Simulation summary

RuIr4 (R-3m) was studied in PET-OMAD-S (machine-learned potential), where its Voigt–Reuss–Hill shear modulus equals 255.8 GPa, its VRH Young's modulus equals 624.7 GPa, its second-order elastic constant C11 equals 736.2 GPa, its second-order elastic constant C12 equals 204.2 GPa, its second-order elastic constant C13 equals 183.9 GPa and its second-order elastic constant C33 equals 745.5 GPa.
Within PBEsol, BaPdO3 (P63mc, No. 186) is found to have a Voigt–Reuss–Hill shear modulus of 28.11 GPa, a VRH Young's modulus of 74.30 GPa, a second-order elastic constant C11 of 118.9 GPa, a second-order elastic constant C12 of 42.67 GPa and a second-order elastic constant C13 of 27.72 GPa.